1. AlN (wurtzite), Be content 16.7% and Zr content 16.7% of cation sites, 0 GPa, one Al32Be8Zr8N48 quasirandom supercell, spatially uniform +P to −P switching through P6_3/mmc: r2SCAN+rVV10 saddle-point volume per cation site 20.63 Å³, c/a ratio at the saddle point 1.314, computed band gap (at the transition state) 0.83 eV
2. amorphous oxide with a metal composition of In:Ga:Zn = 3:2:1, Ga atom (neighbours O at 1.80, 1.83, 1.84 and 1.99 Å; nearest metal In at 2.89 Å; 2.34 Å from the defect) at an O vacancy (charge +2; the missing O was bonded to 2 In and 1 Ga; nearest metals Ga at 2.3 Å, In at 2.5 Å, In at 2.6 Å, Zn at 2.9 Å and In at 3.1 Å): LAK on r2SCAN geometries (remark: such values missed their lab check; a learned potential made the glass) NQCC C_Q for Ga-71 29.8 MHz, electric-field-gradient (EFG) asymmetry η 0.35